DFT results

Within optB88-vdW on rev-vdW-DF2 geometries, an ordered monolayer of the phosphonic acid C10H6F17O3P (R-PO(OH)2 → RPO3H* + ½ H2, R = 1H,1H,2H,2H-perfluorodecyl) on clean Cu(100) (remark: not checked against measurements; a small difference, which magnifies errors) is found to have a reaction energy per additional molecule as coverage goes from 2.25 to 2.63 nm⁻² (negative if favourable) of -4.1 eV and a reaction energy per additional molecule as coverage goes from 2.63 to 3.16 nm⁻² (negative if favourable) of -2.4 eV.